Calculations on a Zn atom (bonded to 4 O at 1.92 to 2.00 Å) in amorphous oxide of In and Zn in the atomic ratio 1:3 (undefected host, quenched structure no. 5) with LAK on r²SCAN geometries (remark: such values missed their lab check; a learned potential made the glass) yield a quadrupole coupling C_Q of ⁶⁷Zn of -15.1 MHz.
With HSE06 on r²SCAN geometries, we obtain for a Zn atom (bonded to 4 O; 3.38 Å from the defect) at an O vacancy holding two H (charge +2; as one H on metal and a hydroxyl; the missing O was bonded to 1 Ga and 3 Zn; nearest metals Ga at 1.7 Å, Zn at 2.3 Å, Zn at 2.8 Å, Zn at 3.0 Å and Zn at 3.4 Å) in amorphous oxide of Ga and Zn in the atomic ratio 1:2 (remark: such values missed their lab check; a learned potential made the glass) a quadrupole coupling C_Q of ⁶⁷Zn of -14.7 MHz.